Computed values

AsH$_{3}$ adsorbate on a clean MgO(100) substrate (coverage 0.71 per nm², intact) was studied in r2SCAN+rVV10, where its closest bonding distance of adsorbate As to surface Mg equals 3.02 Å and its maximum adsorption-induced As–H bond length change equals 0.007 Å.